Simulation summary

* ScPtAgAl (F-43m), on the lattice of ScPtCuAl: MACE-MPA-0 (machine-learned potential) G_H 38.03 GPa, E_VRH 106.8 GPa, elastic stiffness coefficient c11 204.6 GPa, elastic stiffness coefficient c12 177.9 GPa, elastic stiffness coefficient c44 74.02 GPa, Hill-averaged Poisson ratio 0.405
* KCaTa2O6 (#225), constrained to the KBaTa2O6 lattice: MACE-MPA-0 (machine-learned potential) G_H 77.80 GPa, E_VRH 197.4 GPa, elastic stiffness coefficient c11 290.7 GPa, elastic stiffness coefficient c12 68.26 GPa, elastic stiffness coefficient c44 61.04 GPa, Hill-averaged Poisson ratio 0.269
* nickel (Ni): MEAM (force field) G_H 93.11 GPa, E_VRH 239.8 GPa, elastic stiffness coefficient c11 261.7 GPa, elastic stiffness coefficient c12 151.1 GPa, elastic stiffness coefficient c44 132.0 GPa, Hill-averaged Poisson ratio 0.287 [experimental value: shear modulus 75.8 GPa (polycrystal, 293 K, soft), Young's modulus 207 GPa (bulk), C11 246.5 GPa (fcc), C12 147.3 GPa (fcc), C44 124.7 GPa (fcc), Poisson's ratio 0.312 (polycrystal, 293 K, soft)]
* NbAg4 (C2/m): PET-OMat-S (machine-learned potential) G_H 27.18 GPa, E_VRH 75.42 GPa, maximum phonon frequency at Γ (simulation cell) 182.2 cm⁻¹, Hill-averaged Poisson ratio 0.387, longitudinal acoustic velocity (polycrystalline average) 3.885 km/s, transverse elastic wave velocity in the polycrystal 1.667 km/s
* MoMnGe (P-62m): PET-OMat-S (machine-learned potential) (remark: doubtful: it relaxed to a cell whose proportions differ from the given one's by over 8%) G_H 55.55 GPa, E_VRH 140.0 GPa, elastic stiffness coefficient c11 163.3 GPa, elastic stiffness coefficient c12 21.47 GPa, elastic stiffness coefficient c13 119.8 GPa, elastic stiffness coefficient c33 199.5 GPa
* MnPtPd2 (#123): PET-OMat-S (machine-learned potential) G_H 57.24 GPa, E_VRH 152.7 GPa, elastic stiffness coefficient c11 194.8 GPa, elastic stiffness coefficient c12 132.0 GPa, elastic stiffness coefficient c13 131.9 GPa, elastic stiffness coefficient c33 195.3 GPa
* LuAuAg (#107): MACE-MPA-0 (machine-learned potential) G_H 43.28 GPa, E_VRH 113.2 GPa, elastic stiffness coefficient c11 128.2 GPa, elastic stiffness coefficient c12 80.20 GPa, elastic stiffness coefficient c13 70.02 GPa, elastic stiffness coefficient c33 196.4 GPa
* PdCo6Sn4 (#156): PET-OMat-S (machine-learned potential) G_H 29.72 GPa, E_VRH 81.50 GPa, elastic stiffness coefficient c11 180.9 GPa, elastic stiffness coefficient c12 98.89 GPa, elastic stiffness coefficient c13 86.89 GPa, elastic stiffness coefficient c33 102.1 GPa
* FrAuCu2S2 (#12): DFT-r2SCAN G_H 7.48 GPa, E_VRH 19.46 GPa, Hill-averaged Poisson ratio 0.301, longitudinal acoustic velocity (polycrystalline average) 2.128 km/s, transverse elastic wave velocity in the polycrystal 1.135 km/s
* Li2In2SiS6 (#9): DFT-PBEsol G_H 16.88 GPa, E_VRH 42.27 GPa, Hill-averaged Poisson ratio 0.252, longitudinal acoustic velocity (polycrystalline average) 3.967 km/s, transverse elastic wave velocity in the polycrystal 2.284 km/s
* AlB2N2As (#156): PET-MAD-S 1.6 (machine-learned potential) G_H 106.6 GPa, E_VRH 268.5 GPa, elastic stiffness coefficient c11 295.4 GPa, elastic stiffness coefficient c12 154.2 GPa, elastic stiffness coefficient c13 71.42 GPa, elastic stiffness coefficient c33 500.4 GPa
* Ca2MnS3 (C2/m): PET-OMat-S (machine-learned potential) G_H 35.84 GPa, E_VRH 90.76 GPa, Hill-averaged Poisson ratio 0.266, longitudinal acoustic velocity (polycrystalline average) 6.107 km/s, transverse elastic wave velocity in the polycrystal 3.447 km/s, θ_D^el 412.3 K
* Ir2CoAl3 (#123): MACE-MPA-0 (machine-learned potential) G_H 117.8 GPa, E_VRH 303.5 GPa, elastic stiffness coefficient c11 378.9 GPa, elastic stiffness coefficient c12 165.1 GPa, elastic stiffness coefficient c13 175.7 GPa, elastic stiffness coefficient c33 363.6 GPa
* CoNi2Li (#123): PET-OMat-S (machine-learned potential) G_H 56.41 GPa, E_VRH 141.6 GPa, elastic stiffness coefficient c11 230.1 GPa, elastic stiffness coefficient c12 15.36 GPa, elastic stiffness coefficient c13 67.99 GPa, elastic stiffness coefficient c33 118.6 GPa
* CoPd3 (P4/nmm), on the lattice of CoNi3: DFT-r2SCAN (remark: doubtful) G_H 184.3 GPa, E_VRH 506.7 GPa, elastic stiffness coefficient c11 1054 GPa, elastic stiffness coefficient c12 396.7 GPa, elastic stiffness coefficient c13 592.9 GPa, elastic stiffness coefficient c33 810.6 GPa
* TaTi5Fe4Cu2 (#139): EAM (force field) G_H 49.58 GPa, E_VRH 132.9 GPa, elastic stiffness coefficient c11 236.2 GPa, elastic stiffness coefficient c12 54.40 GPa, elastic stiffness coefficient c13 125.4 GPa, elastic stiffness coefficient c33 165.5 GPa
* BiGa2FeO6 (#146): DFT-HSE06 (remark: not the ground state) G_H 70.30 GPa, E_VRH 185.4 GPa, elastic stiffness coefficient c11 308.1 GPa, elastic stiffness coefficient c12 154.4 GPa, elastic stiffness coefficient c13 95.81 GPa, elastic stiffness coefficient c33 248.1 GPa
* Sn2CdO2I2 (C2/m), on the lattice of Pb2CdO2I2: r2SCAN+rVV10 G_H 13.79 GPa, E_VRH 34.57 GPa, Hill-averaged Poisson ratio 0.253
* Cd5Hg2S7 (R3m): PET-OMat-S (machine-learned potential) G_H 17.63 GPa, E_VRH 47.54 GPa, elastic stiffness coefficient c11 81.54 GPa, elastic stiffness coefficient c12 40.27 GPa, elastic stiffness coefficient c13 34.93 GPa, elastic stiffness coefficient c33 86.27 GPa
* Ta2W3Ru4 (#164): PET-OMat-S (machine-learned potential) G_H 71.82 GPa, E_VRH 195.9 GPa, elastic stiffness coefficient c11 374.5 GPa, elastic stiffness coefficient c12 215.8 GPa, elastic stiffness coefficient c13 161.0 GPa, elastic stiffness coefficient c33 347.7 GPa
* KUF6 (#148): DFT-HSE06 (remark: doubtful) G_H 4.44 GPa, E_VRH 11.57 GPa, elastic stiffness coefficient c11 24.39 GPa, elastic stiffness coefficient c12 13.62 GPa, elastic stiffness coefficient c13 3.36 GPa, elastic stiffness coefficient c33 10.77 GPa
* In2BiTe (#123): PET-OMat-S (machine-learned potential) G_H 12.83 GPa, E_VRH 34.11 GPa, elastic stiffness coefficient c11 51.08 GPa, elastic stiffness coefficient c12 42.39 GPa, elastic stiffness coefficient c13 7.86 GPa, elastic stiffness coefficient c33 81.47 GPa
* Al5P2Sb3 (#44): MACE-MPA-0 (machine-learned potential) G_H 30.34 GPa, E_VRH 78.96 GPa, Hill-averaged Poisson ratio 0.301, Vickers hardness (empirical model) 4.582 GPa, longitudinal acoustic velocity (polycrystalline average) 5.418 km/s, transverse elastic wave velocity in the polycrystal 2.890 km/s
* C5H10N10S2 (#2): rVV10 G_H 3.77 GPa, E_VRH 10.01 GPa, Hill-averaged Poisson ratio 0.328
* Ru2CoAl3 (#65): SevenNet-0 (machine-learned potential) G_H 62.59 GPa, E_VRH 167.3 GPa, Hill-averaged Poisson ratio 0.337, longitudinal acoustic velocity (polycrystalline average) 5.925 km/s, transverse elastic wave velocity in the polycrystal 2.941 km/s, θ_D^el 417.1 K
* In3GaO (#221), constrained to the Y3GaO lattice: MACE-MPA-0 (machine-learned potential) G_H 8.67 GPa, E_VRH 23.91 GPa, elastic stiffness coefficient c11 59.77 GPa, elastic stiffness coefficient c12 19.34 GPa, elastic stiffness coefficient c44 4.51 GPa, Hill-averaged Poisson ratio 0.379
* Fe4Pt3Pd (#47): MACE-MPA-0 (machine-learned potential) G_H 83.10 GPa, E_VRH 218.4 GPa, Hill-averaged Poisson ratio 0.314, longitudinal acoustic velocity (polycrystalline average) 4.769 km/s, transverse elastic wave velocity in the polycrystal 2.482 km/s, θ_D^el 342.4 K
* TiTaFeCo (#216): MACE-MPA-0 (machine-learned potential) G_H 52.92 GPa, E_VRH 144.7 GPa, elastic stiffness coefficient c11 240.1 GPa, elastic stiffness coefficient c12 152.3 GPa, elastic stiffness coefficient c44 59.96 GPa, Hill-averaged Poisson ratio 0.367
* Pt2Cu4Al9 (#164): EAM (force field) (remark: doubtful: it relaxed to a cell whose proportions differ from the given one's by over 8%) G_H 7.80 GPa, E_VRH 22.73 GPa, elastic stiffness coefficient c11 100.3 GPa, elastic stiffness coefficient c12 98.62 GPa, elastic stiffness coefficient c13 62.55 GPa, elastic stiffness coefficient c33 131.7 GPa
* NaSbTe2 (#1), P1 chemical order, 58% hetero-pairs: PET-OMat-S (machine-learned potential) G_H 10.92 GPa, E_VRH 26.97 GPa, maximum phonon frequency at Γ (simulation cell) 171.7 cm⁻¹, relative energy vs. C2/c ordering 9.412 meV per atom, Hill-averaged Poisson ratio 0.235, longitudinal acoustic velocity (polycrystalline average) 2.521 km/s
* ScGaCl6 (#5): PET-MAD-S 1.6+D3(BJ) (machine-learned potential) G_H 9.78 GPa, E_VRH 24.84 GPa, Hill-averaged Poisson ratio 0.270
* VNi7 (#139): SevenNet-l3i5 (machine-learned potential) G_H 71.45 GPa, E_VRH 192.2 GPa, elastic stiffness coefficient c11 269.6 GPa, elastic stiffness coefficient c12 170.2 GPa, elastic stiffness coefficient c13 179.3 GPa, elastic stiffness coefficient c33 261.3 GPa